Calculations on iridium(001) in contact with BaO-ended barium zirconate (001) with r²SCAN+rVV10 with HSE06 band edges yield an n-type Schottky barrier height of 1.77 eV. With r²SCAN+rVV10 with HSE06 band edges, we obtain for strontium peroxide (001) (I4/mmm)/lutetium stannate (110) (Fd-3m) a valence-band offset (SrO2 minus Lu2Sn2O7) of 0.84 eV and a conduction-band offset (SrO2 minus Lu2Sn2O7) of 1.09 eV. Calculations on CaSi on Si(111), with segregated S with DFT-r2SCAN yield an interface energy of -0.23 J m⁻². With r²SCAN+rVV10, we obtain for I-4 ZnAl2Te4(100) on Pnma Li3PO4(101) a work of separation of 0.25 J m⁻², a minimum distance across the interface d_min of 2.84 angstrom and a dipole potential step across the interface of -0.43 eV. With DFT-r2SCAN, we obtain for a Cr3Ge/H-terminated diamond(111) stack an interface energy of 0.66 J m⁻². Calculations on a copper(110) (Fm-3m)/lanthanum hafnate (110) (Fd-3m) stack with r²SCAN+rVV10 (remark: this method failed a lab check: work of separation) yield a work of separation of 0.91 J m⁻². Calculations on P2/c InNbO4(110) on R3m GeTe(11-20) with r²SCAN+rVV10 with HSE06 band edges yield a valence-band offset (InNbO4 minus GeTe) of -3.39 eV and a conduction-band offset (InNbO4 minus GeTe) of 0.78 eV. Calculations on a CuAl(10-1) (C2/m)/BaMg2Sb2(0001) (P-3m1) stack with r²SCAN+rVV10 yield a minimum distance across the interface d_min of 2.55 angstrom and a dipole potential step across the interface of 1.10 eV. Calculations on antimony selenide (100) (Pnma)/SiGe(110) (F-43m) with r²SCAN+rVV10 with HSE06 band edges yield a valence-band offset (Sb2Se3 minus SiGe) of -0.90 eV and a conduction-band offset (Sb2Se3 minus SiGe) of -0.57 eV. With r²SCAN+rVV10, we obtain for a barium fluoride (110) (Fm-3m)/titanium aluminide (001) (P4/mmm) stack (remark: an idealized interface; this method failed its lab check) a clamped-ion inverse interface capacitance of -8.2 m²/F and an excess equivalent oxide thickness Δt_eq at fixed ionic positions of -2.8 angstrom. Calculations on crystalline MoZn/a-HfO2, interfacial oxygen 4.5 nm⁻² with DFT-r2SCAN (remark: a learned potential made the glass) yield an electrode work function (WF) after interface cleavage of 5.291 eV and a rigid work of separation of 2.673 J m⁻². With r²SCAN with HSE06 band edges, we obtain for crystalline TaTiC2/a-Al2O3 (remark: a learned potential made the glass; doubtful) a p-type Schottky barrier height of 4.289 eV. Calculations on zirconia(111) (Fm-3m)/lanthanum phosphide (100) (Fm-3m) with r²SCAN+rVV10 with HSE06 band edges yield a valence-band offset (ZrO2 minus LaP) of -3.56 eV and a conduction-band offset (ZrO2 minus LaP) of 1.36 eV. With DFT-HSE06, we obtain for fluorine interstitial at the NiSi(001)/Si(001) interface (1.12·10¹⁴ at./cm²) (remark: another sort of site lies lower; a nearly equal site gives another shift; an idealized interface; the same calculation in r2SCAN failed its lab check) a ΔΦ_Bn (doped − undoped) of 0.02 eV. Calculations on a trititanium aluminide (20-21) (P63/mmc)/Cu2ZnSiTe4(103) (I-42m) stack with r²SCAN+rVV10 (remark: this method failed a lab check: work of separation) yield a work of separation of 2.39 J m⁻². With DFT-r2SCAN, we obtain for Ru3Al/a-SiO2 (remark: a learned potential made the glass) a metal gate effective work function of 4.290 eV, an electrode work function (WF) after interface cleavage of 4.466 eV and a rigid work of separation of 0.922 J m⁻².